First-principles data

Formula	Case	Functional	Remark	Result
monoclinic hafnium dioxide	complex of a Mg substitutional on Hf and a W substitutional on Hf, charge +1, spin 1/2, about C1 symmetry, nucleus: O with 1 Mg at 2.16 Å and 2 Hf at 2.17 to 2.24 Å, with the most spin	DD-PBE0 on HSE06 geometries	this charge is never the stable one	isotropic hyperfine parameter a for ¹⁷O -42.9 MHz; A_dip(¹⁷O) (A∥ = A_iso + 2A_dip) -127 MHz; e²qQ/h for ¹⁷O -15.0 MHz; atomic spin population (Voronoi partitioning) 0.868 electrons
α-cristobalite SiO2(101) surface with 4.9 single silanol groups per nm²	band of the bend of OH bonded to Hf (mixed with the bend of OH bonded to Hf and Si; one mode per cell) at the reacting site after the step Hf-O-H* + SiCl4 → Hf-O-SiCl3* + HCl (earlier: HfCl4 binds at O-H and loses Cl as HCl, then H2O replaces the grafted group's Cl with OH, releasing HCl (three times)), A_cell = 1.6 nm²	rev-vdW-DF2	not checked against measurements; the product may have lower forms; less sure, as it couples to atoms that were held	absolute IR intensity A per cell (E-field perpendicular to the surface) 7.7 km/mol